DFT results

1. gallium aluminum arsenide GaAl₃As₄ [No. 164]: LDA DOS within ~0.2 eV of EF 0.301 states/eV per atom
2. Ti4CN3 [Cmmm], -2% biaxial strain in the (001) plane: r²SCAN+rVV10 DOS within ~0.2 eV of EF 0.350 states/eV per atom
3. HfNbW2Si4 [Pmm2]: AM05 DOS within ~0.2 eV of EF 0.431 states/eV per atom
4. SbGaSe₂Te [No. 12], (100)-plane biaxial strain: +2%: LDA DOS within ~0.2 eV of EF 0.286 states/eV per atom